Computed values

crystal, system, theory, remark, ΔE_elec (quintet − triplet) [eV]
gaseous MoCl3(NCMe)⁻, "triplet, rearranged, anion of: (acetonitrile)trichloromolybdenum", ωB97M-V//ωB97X-D3(BJ), -, 0.19
gaseous Fe(OAc)3⁺, "triplet, cation of: tris(acetato)iron", PBE0-D3(BJ)//ωB97X-D3(BJ), "the quintet is spin-contaminated, so the true gap may differ much", 0.49